{"compound": "monoclinic Ti2TeSe5", "space_group": "Pm", "method": "r2SCAN meta-GGA", "remark": "doubtful: it includes the strain energy of another functional's geometry", "formation energy from the elements [eV atom⁻¹]": -0.88}
{"compound": "rhombohedral Hg3ZnSTe3", "space_group": "R3m", "method": "TPSS", "remark": "doubtful: it includes the strain energy of another functional's geometry", "formation energy from the elements [eV atom⁻¹]": -0.18}
{"compound": "tetragonal Pt2Co4AlGa5", "space_group": "I4/mmm", "method": "optPBE-vdW", "formation energy from the elements [eV atom⁻¹]": -0.36}
{"compound": "hexagonal TaAs2", "space_group": "P6422", "method": "DFT-LDA", "formation energy from the elements [eV atom⁻¹]": -0.18}
{"compound": "orthorhombic Sr2MgAs2", "space_group": "Cmc21", "method": "PBEsol+D3(BJ)", "remark": "doubtful: it includes the strain energy of another functional's geometry", "formation energy from the elements [eV atom⁻¹]": -1.09}
{"compound": "tetragonal MoPb2", "space_group": "I4/mcm", "method": "DFT (PBEsol)", "formation energy from the elements [eV atom⁻¹]": 0.36}
{"compound": "BaPdH2", "space_group": "R-3m", "method": "DFT (PBEsol)", "formation energy from the elements [eV atom⁻¹]": -0.47}
{"compound": "KAlS2", "space_group": "I-42d", "method": "rev-vdW-DF2", "formation energy from the elements [eV atom⁻¹]": -1.44}
{"compound": "Zn2HgBiI3", "space_group": "Pm", "method": "HSE06 hybrid DFT", "formation energy from the elements [eV atom⁻¹]": -0.43}
{"compound": "Hg4SnSe3Te2", "space_group": "R3m", "method": "PET-OMAD-S (machine-learned potential)", "formation energy from the elements [eV atom⁻¹]": -0.17}
{"compound": "tetragonal Pt2Ge", "space_group": "I4/mmm", "method": "DFT-LDA", "formation energy from the elements [eV atom⁻¹]": -0.40}
{"compound": "Sc2TiRu3Si3", "space_group": "Amm2", "method": "HSE06 hybrid DFT", "formation energy from the elements [eV atom⁻¹]": -1.07}
{"compound": "monoclinic Cs2KRbAg2Sb2", "space_group": "Pm", "method": "PET-OMAD-S (machine-learned potential)", "formation energy from the elements [eV atom⁻¹]": -0.36}
{"compound": "rhombohedral NaAsTe2", "space_group": "R3m", "method": "PBEsol+D3(BJ)", "formation energy from the elements [eV atom⁻¹]": -0.35}
{"compound": "orthorhombic RbNaAuAs", "space_group": "Ama2", "method": "DFT (PBEsol)", "formation energy from the elements [eV atom⁻¹]": -0.41}
{"compound": "NaBrCl2", "space_group": "R-3m", "method": "r2SCAN meta-GGA", "remark": "doubtful: it relaxed to a cell whose proportions differ from the given one's by over 8%", "formation energy from the elements [eV atom⁻¹]": -0.97}
{"compound": "AgLaCoAl2", "space_group": "P4/mmm", "method": "DFT (PBEsol)", "formation energy from the elements [eV atom⁻¹]": -0.22}
{"compound": "triclinic Cs3KAg4O4", "space_group": "P1", "method": "SevenNet-l3i5 (machine-learned potential)", "formation energy from the elements [eV atom⁻¹]": -0.76}
{"compound": "rhombohedral ZnHg3Te4", "space_group": "R3m", "method": "BEEF-vdW", "formation energy from the elements [eV atom⁻¹]": -0.13}
{"compound": "orthorhombic PtAg5", "space_group": "Cmmm", "method": "DFT (PBEsol)", "formation energy from the elements [eV atom⁻¹]": 0.00}
{"compound": "cubic Hf2NbPt", "space_group": "Fm-3m", "method": "WC", "formation energy from the elements [eV atom⁻¹]": -0.51}
{"compound": "monoclinic La2LuScO6", "space_group": "P21/c", "method": "r2SCAN+D3(BJ)-ATM", "remark": "doubtful: it includes the strain energy of another functional's geometry", "formation energy from the elements [eV atom⁻¹]": -3.85}
{"compound": "LiCuSc2S4", "space_group": "I-42m", "method": "r2SCAN meta-GGA", "formation energy from the elements [eV atom⁻¹]": -1.60}
{"compound": "monoclinic InGaAsSb", "space_group": "Cc", "method": "LAK", "remark": "doubtful: it includes the strain energy of another functional's geometry", "formation energy from the elements [eV atom⁻¹]": -0.35}